Computed values

Within r²SCAN+rVV10, In2HfCl6 [P-3m1] is found to have a ρ_calc of 4.25 g/cm^3, a formation energy with respect to competing phases of 8 meV/atom and a cohesion energy of 3.91 eV/atom.
Within r²SCAN, K2Li3InO4 [P-1] is found to have a ρ_calc of 3.46 g/cm^3, a formation energy with respect to competing phases of 20 meV/atom and a cohesion energy of 3.81 eV/atom.
PbHgSiSe4 [I-4] was studied in GGA-PBE, where its ρ_calc equals 6.42 g/cm^3, its formation energy with respect to competing phases equals 47 meV/atom and its cohesion energy equals 2.97 eV/atom.
Within r²SCAN, BaIn6Ge2 [P4/mmm] is found to have a ρ_calc of 6.68 g/cm^3, a formation energy with respect to competing phases of 108 meV/atom, a cohesion energy of 2.87 eV/atom and a D(EF) of 0.47 per eV per atom.
LiSc3Zn8 [Pmmm] was studied in r²SCAN+rVV10, where its ρ_calc equals 5.57 g/cm^3, its formation energy with respect to competing phases equals 34 meV/atom, its cohesion energy equals 2.63 eV/atom and its D(EF) equals 0.46 per eV per atom.
Experimentally, MoS2 (R3m) has a density of 5.0098 g/cm³ (3R, single crystal). Experimentally, MoS2 (P63/mmc) has a cohesive energy of 5.13 eV per atom (heats of formation). 3R-MoS2 [R3m] was studied in r²SCAN+rVV10, where its ρ_calc equals 4.91 g/cm^3, its formation energy with respect to competing phases equals -259 meV/atom and its cohesion energy equals 5.04 eV/atom.
Within r²SCAN, Li4PdH4 [P4/nmm] is found to have a ρ_calc of 2.79 g/cm^3, a formation energy with respect to competing phases of 9 meV/atom, a cohesion energy of 2.65 eV/atom and a D(EF) of 0.04 per eV per atom.
Within GGA-PBEsol, Mo2TcAl2Si4 [I4/mmm] is found to have a ρ_calc of 6.21 g/cm^3 and a D(EF) of 0.47 per eV per atom.
Within r²SCAN, Zr2AuH2 [I4/mmm] is found to have a ρ_calc of 9.40 g/cm^3, a formation energy with respect to competing phases of 47 meV/atom and a D(EF) of 0.58 per eV per atom.
Within rev-vdW-DF2, Zr2SeBr5 [Amm2] is found to have a ρ_calc of 4.46 g/cm^3, a formation energy with respect to competing phases of 44 meV/atom and a D(EF) of 0.15 per eV per atom.
LuHCl [R-3m] was studied in r²SCAN+rVV10, where its ρ_calc equals 6.96 g/cm^3, its formation energy with respect to competing phases equals -54 meV/atom, its cohesion energy equals 4.36 eV/atom and its D(EF) equals 0.14 per eV per atom.
Within r²SCAN+rVV10, AgMgInTe3 [Cm] is found to have a ρ_calc of 5.21 g/cm^3, a formation energy with respect to competing phases of 18 meV/atom and a cohesion energy of 3.07 eV/atom.
Li3AuO [Pm-3m] was studied in r²SCAN, where its ρ_calc equals 6.42 g/cm^3, its formation energy with respect to competing phases equals 138 meV/atom and its cohesion energy equals 3.46 eV/atom.
RbAsO2 (rubidium metaarsenite) [Pbcm] was studied in r²SCAN+rVV10, where its ρ_calc equals 4.20 g/cm^3, its formation energy with respect to competing phases equals -46 meV/atom and its cohesion energy equals 4.08 eV/atom.
Ga2ICl7 [C2] was studied in r²SCAN+rVV10, where its ρ_calc equals 2.77 g/cm^3, its formation energy with respect to competing phases equals 29 meV/atom and its cohesion energy equals 2.79 eV/atom.
When PbO (P4/nmm) is measured, the density is 9.43 g/cm³ (tetragonal, phase obtained by shock compression). Within r²SCAN, PbO [P4/nmm] is found to have a ρ_calc of 8.70 g/cm^3.
Ba3Sn4F2 [I4/mmm] was studied in r²SCAN+rVV10, where its ρ_calc equals 5.40 g/cm^3, its formation energy with respect to competing phases equals 239 meV/atom, its cohesion energy equals 4.13 eV/atom and its D(EF) equals 0.49 per eV per atom.
UMn3B2 [P6/mmm] was studied in r²SCAN, where its ρ_calc equals 9.96 g/cm^3, its formation energy with respect to competing phases equals 46 meV/atom, its cohesion energy equals 4.89 eV/atom and its D(EF) equals 0.58 per eV per atom.
ScTa3 [Fm-3m] was studied in r²SCAN, where its ρ_calc equals 12.91 g/cm^3, its cohesion energy equals 6.75 eV/atom and its D(EF) equals 1.377 per eV per atom.
AgIr2S4 [P2/m] was studied in r²SCAN, where its ρ_calc equals 6.65 g/cm^3, its formation energy with respect to competing phases equals 116 meV/atom, its cohesion energy equals 4.47 eV/atom and its D(EF) equals 0.64 per eV per atom.
SrZn3ZrN4 [P42/m] was studied in r²SCAN, where its ρ_calc equals 5.88 g/cm^3, its formation energy with respect to competing phases equals 21 meV/atom and its cohesion energy equals 4.18 eV/atom.
half-Heusler VRuSb [F-43m] was studied in r²SCAN, where its ρ_calc equals 8.39 g/cm^3, its formation energy with respect to competing phases equals 14 meV/atom and its cohesion energy equals 4.82 eV/atom.
Within r²SCAN, LiAu (lithium auride) [I41/amd] is found to have a ρ_calc of 10.96 g/cm^3, a cohesion energy of 3.03 eV/atom and a D(EF) of 0.275 per eV per atom.
Within r²SCAN, 3R-CuRhO2 is found to have a ρ_calc of 7.04 g/cm^3, a formation energy with respect to competing phases of -36 meV/atom and a cohesion energy of 4.56 eV/atom.